1. vanadium technetium cobalt silicide V2TcCo3Si2 [Pn-3m, no. 224], temperature: 300: r²SCAN share of the heat-carrying phonons' scattering that is by four-phonon collisions at 300 K by the Boltzmann equation in r2SCAN 5.7 %, free path beyond which half of the heat is carried at 300 K by the Boltzmann equation in r2SCAN 34.7 nm